Calculated properties

PBEsol gives cubic MgS (magnesium sulfide) (#225) (on the lattice of MgSe) an average distance from each atom to its closest neighbor of 2.722 Å and an average distance from the S site to its 6 nearest neighbors of 2.722 Å.

PBEsol gives fcc iridium (+3% biaxial strain in the (001) plane, other dimensions held) an average distance from each atom to its closest neighbor of 2.749 Å, a shortest Ir–neighbor distance in the first coordination shell of 2.749 Å and a distance from Ir to its farthest first-shell neighbor of 2.790 Å.